r2SCAN+rVV10 gives the band of the symmetric N-C stretch of CH3 bonded to N (one mode per cell) at the reacting site after the step O-H* + O-Hf(C5H5)(NMe2)2* → (O)2Hf(C5H5)(NMe2)* + HNMe2 (earlier: HfCp(NMe2)3 binds at O-H and loses NMe2 as HNMe2) on amorphous SiO2 surface with 4.1 OH groups per nm² (cell covering 1.5 square nanometres) (remark: not checked against measurements; one small patch, and a learned potential made the glass; the product may have lower forms) a per-cell infrared absorption intensity for light polarized normal to the surface of 23 km/mol.

rev-vdW-DF2 gives the band of the bend of SiH bonded to two Si and Sn (the lower in wavenumber of 2 such; one mode per cell) at the reacting site before the step H* + H* → H2(g) (at the two atoms of one dimer (Si-H and Sn-H)) on 2×1 Si(001) surface (clean except at the reaction site) (cell covering 2.4 square nanometres) (remark: not checked against measurements) a per-cell infrared absorption intensity for light polarized normal to the surface of 0.1 km/mol.

rev-vdW-DF2 predicts that the band of the C-H stretch of CH3 bonded to N (the 3rd highest in wavenumber of 3 such; one mode per cell) at the reacting site after the step SiMe3* → SiMe2* + Me* (earlier: SiMe3(NMe2) dissociates at its bond to NMe2) on Ru(0001) with no preadsorbed species (cell covering 1.0 square nanometres) (remark: not checked against measurements; the product may have lower forms) has a per-cell infrared absorption intensity for light polarized normal to the surface of 3.0 km/mol.

r2SCAN+rVV10 gives the band of the free N-H stretch of hydrogen-bonded NH2 bonded to Hf and Si (one mode per cell) at the reacting site after the step N-H* + Hf(NMe2)4 → N-Hf(NMe2)3* + HNMe2 on β-Si3N4(10-10) with NH2 and NH coverages of 4.5 and 4.5 nm⁻² (cell covering 1.3 square nanometres) (remark: not checked against measurements; the product may have lower forms) a per-cell infrared absorption intensity for light polarized normal to the surface of 0.7 km/mol.

r2SCAN+rVV10 predicts that the band of the torsion of OH bonded to Hf (mixed with the Hf-O stretch of OH bonded to Hf; one mode per cell) at the reacting site before the step O-H* + AlMe3 → O-AlMe2* + CH4 on OH-covered monoclinic HfO2(-111) (2.3 terminal OH nm⁻², 2.3 bridging OH nm⁻²) (cell covering 1.3 square nanometres) (remark: not checked against measurements) has a per-cell infrared absorption intensity for light polarized normal to the surface of 61 km/mol.

PBEsol gives the band of the antisymmetric stretch of H bonded to Mo and Si (mixed with the symmetric stretch of H bonded to Mo and Si; one mode per cell) at the reacting site after the step SiH2Cl* → SiH2* + Cl* (earlier: SiH2Cl2 dissociates at its bond to Cl) on Mo(110) with no preadsorbed species (cell covering 1.1 square nanometres) (remark: not checked against measurements; the product may have lower forms) a per-cell infrared absorption intensity for light polarized normal to the surface of 0.4 km/mol.

PBEsol gives the band of the O-H stretch of weakly hydrogen-bonded OH bonded to two Ir (one mode per cell) at the reacting site after the step H2O → OH* + H* (H2O dissociates at a bond to H) on bare Ir(111) (1.0 nm² cell) (remark: not checked against measurements; the product may have lower forms) a per-cell infrared absorption intensity for light polarized normal to the surface of 3.0 km/mol.

PBEsol gives the band of the rock of CH2 bonded to C and Zn (mixed with the rock of CH3 bonded to C; one mode per cell) at the reacting site before the step O-H* + O-ZnEt* → (O)2Zn* + C2H6 (earlier: ZnEt2 binds at O-H and loses Et as C2H6) on amorphous InGaZnO4 with 6.9 OH per nm² (1.2 nm² cell) (remark: not checked against measurements; one small patch, and a learned potential made the glass; rough, from few k-points) an integrated IR absorption intensity per cell, summed over both in-plane polarisations of 31 km/mol.

PBEsol gives the band of the Al-O stretch of OH bonded to two Al (one mode per cell) at the reacting site after the step O-H* + SiMe2(NMe2)2 → O-SiMe2(NMe2)* + HNMe2 on surface-hydroxylated α-Al2O3(0001) with bridge-bonded OH at an areal density of 15.3 nm⁻² (cell covering 1.4 square nanometres) (remark: not checked against measurements; the product may have lower forms; less sure, as it couples to atoms that were held; rough, from few k-points) an integrated IR absorption intensity per cell, summed over both in-plane polarisations of 70 km/mol.